Crystal	System	Functional	Remark	¹⁷O quadrupole coupling C_Q (eQV_zz/h) [MHz]
InGaZnO$_{4}$ (amorphous, quench rate = 270 K/ps)	O atom (bonded to 2 In and 2 Zn; to 3 In and 1 Zn without the defect; 3.48 Å from the defect) at interstitial H (charge -1; as a hydroxyl; nearest metals Zn at 2.6 Å, Zn at 2.7 Å, Zn at 2.8 Å, In at 2.9 Å and In at 3.3 Å)	LAK on r2SCAN geometries	such values missed their lab check; a learned potential made the glass; metals trap two of the electrons, and in HSE06 such forms are almost never as stable as charge +1; includes a lasting rearrangement of the glass	-2.32